First-principles data

We ran r2SCAN+rVV10 on the (110) facet of LiTaCoGa (space group F$\bar{4}$3m) (6.2 Å film) and found that its surface energy γ is 2.45 J/m2.
We ran HSE06 on the (001) facet of Au$_3$Ag$_2$Zn$_2$ (space group C2/m) (18.9 Å film) and found that its electronic density of states near the Fermi level (within about 0.2 eV) is 0.266 states/eV per atom.
We ran BEEF-vdW on the (101) facet of SrGaAlSe4 (space group P4/nbm, No. 125) (7.2 Å film) and found that its computed electronic band gap is 1.96 eV.
When an isolated sheet of PdGeS$_3$ is calculated with HSE06 (remark: doubtful: this method may have relaxed the cell to another structure than the given one), the computed maximum gap around the Fermi energy is 2.861 eV and the computed E$_{gap}$ (HOMO-LUMO) is 2.861 eV.
We ran MACE-MPA-0 (machine-learned potential) on Pt$_3$Ni$_5$ (space group P4/mmm) and found that its bulk modulus is 219 GPa.
We ran PET-OMat-S (machine-learned potential) on the (100) facet of Ni$_7$As$_2$Te (space group I4/mmm) (3.8 Å film) and found that its surface energy γ is 1.09 J/m2.
When a neutral As vacancy (site 1 of 3) in In8As7Sb (space group P-4m2) (32-atom cell, from the pure elements) is calculated with PBEsol, the defect formation enthalpy ΔH$_f$ is 2.52 eV.
When a (110) thin film of Sc$_2$PdCu$_2$ (about 12 Å thick (on the ordered crystal's own axes), with Ni for the outermost Cu) is calculated with PBEsol, the E$_{vac}$ − E$_F$ is 3.58 eV.
We ran PBEsol on an O$_{N}$ center (site 3 of 4) in In$_3$N$_2$P (space group P1) (1 in 8) and found that its substitution energy E$_{sub}$ is -2.37 eV.
When InSb$_2$ (space group P6/mmm) is calculated with LDA, the cell volume per atom is 26.6 Å3/atom.
We ran HISS on a (100) thin film of ScGeO (about 7 Å thick (on the ordered crystal's own axes), with Lu for the outermost Sc) and found that its electronic density of states near the Fermi level (within about 0.2 eV) is 0.303 states/eV per atom.
When a Sn$_{S}$ center (site 2 of 3) in Cu$_2$CdSiS$_4$ (space group Pmn2$_1$) (1 in 16) is calculated with HSE06, the computed E$_{gap}$ (HOMO-LUMO) is 0.761 eV.
We ran r2SCAN on an Ir$_{Fe}^{0}$ center (site 2 of 3) in VFe$_6$Ir (space group P4/mmm) (32-atom cell) (remark: doubtful) and found that its average outward breathing displacement of the defect's nearest neighbours is 0.044 Å and its largest host-atom relaxation distance is 0.044 Å.
We ran MS1 on the (100) facet of In$_2$Ga$_2$AlN$_5$ (space group C2) (11.1 Å film) and found that its ionization potential (IP) is 4.25 eV.
When an As$_{S}$ center (3-fold site) in stibnite antimony trisulfide (space group Pnma) (1 in 24) is calculated with rVV10, the computed maximum gap around the Fermi energy is 0.922 eV and the computed E$_{gap}$ (HOMO-LUMO) is 0.000 eV. As measured, undoped Sb2S3 (stibnite, Pnma) has a band gap of 1.72 eV.
We ran HSE12+SOC on the (110) surface of TiNi2Ga (space group P4/mmm) (6.4 Å film) and found that its E$_{vac}$ − E$_F$ is 4.48 eV.
We ran HSE06 on a neutral Te vacancy in Mg2Cd2S3Te (space group Cmmm) (32-atom cell) and found that its electronic density of states near the Fermi level (within about 0.4 eV) is 0.031 states/eV per atom.
We ran LDA on a neutral Ge interstitial in SrGeN2 (space group P21/c) (32-atom cell, from the pure elements) (remark: doubtful: it includes the strain energy of another functional's geometry) and found that its defect formation enthalpy ΔH$_f$ is 3.26 eV.
When the (11$\bar{2}$0) facet of MgSc$_2$Se (space group R$\bar{3}$m) (3.6 Å film) is calculated with r2SCAN, the electronic density of states near the Fermi level (within about 0.2 eV) is 1.385 states/eV per atom.
When Hf substituting for Y (site 2 of 2) in YHBrI (space group P-6m2) (1 in 8) is calculated with LDA (remark: doubtful), the total spin moment per cell is 0.000 μB and the maximum atom-resolved spin moment is 0.000 μB.
When TaNb$_2$Ru$_3$GeSi$_2$ (space group Amm2) is calculated with PBEsol (remark: doubtful: the cell and its end members may not have kept one structure), the alloy formation enthalpy from the P$\bar{6}$2m parent compounds Ta$_3$Ru$_3$GeSi$_2$ and Nb$_3$Ru$_3$GeSi$_2$ is -1.150 meV atom⁻¹.
We ran HSE06 on the (110) surface of MgPd5Al4 (space group P4/mmm) (4.3 Å film) and found that its E$_{vac}$ − E$_F$ is 4.57 eV.
When Ir$_4$Co (space group I4/m) is calculated with r2SCAN, the unit-cell edge length a is 6.003 Å, the c is 3.810 Å, the D$_{calc}$ is 20.03 g/cm^3, the mean distance to the closest neighbouring atom is 2.661 Å and the mean nearest-neighbour (NN) distance of cobalt for a coordination number of 12 is 2.683 Å.
When an As$_{Sn}$ center (next to 1 Ge, 1 Si and 2 Sn) in SnGe$_2$Si$_4$ (space group P1) (1 in 4) is calculated with PBEsol, the substitution energy E$_{sub}$ is -0.08 eV.
We ran r2SCAN+D3(BJ)-ATM on the (11$\bar{2}$0) facet of MgCdZn$_2$Te$_4$ (space group R3m) (6.6 Å film) (remark: doubtful: it includes the strain energy of another functional's geometry) and found that its surface energy γ is 0.41 J/m2.
We ran SevenNet-0 (machine-learned potential) on a Vac$_{La}^{0}$ center (14-fold site) in La$_4$Sn$_2$O (space group P2$_1$/m) (28-atom cell, from the pure elements) and found that its defect formation enthalpy ΔH$_f$ is 2.07 eV.
We ran TASK on the (010) facet of Ga$_2$Al$_2$NP$_3$ (space group Cm) (7.3 Å film) and found that its ionization potential (IP) is 5.80 eV.
We ran HSE06+D3(BJ) on a Vac$_{Te}^{0}$ center in ordered SnS$_{1.5}$Te$_{0.5}$ (space group P3m1) (24-atom cell) and found that its electronic density of states near the Fermi level (within about 0.4 eV) is 0.203 states/eV per atom.
We ran BEEF-vdW on a W$_{Pt}$ center (11-fold site) in Pt$_2$Ge (space group P31m) (1 in 18) and found that its electronic density of states near the Fermi level (within about 0.4 eV) is 0.346 states/eV per atom.
When the (100) facet of Zr$_2$TiGeO$_8$ (space group Cmmm) (9.9 Å film) is calculated with r2SCAN, the electron affinity χ is 6.32 eV.
We ran MS1 on an In$_{La}^{0}$ center in LaYInGa (space group P4mm) (32-atom cell) and found that its electronic density of states near the Fermi level (within about 0.4 eV) is 0.597 states/eV per atom.
When a Pt$_{Ga}^{0}$ center in Pt$_2$NiGa (space group P4/mmm) (32-atom cell) is calculated with mTASK, the electronic density of states near the Fermi level (within about 0.4 eV) is 0.586 states/eV per atom, the spin polarisation in the vicinity of the Fermi level is -54.97 %, the total spin moment per cell is 8.903 μB and the maximum atom-resolved spin moment is 0.880 μB.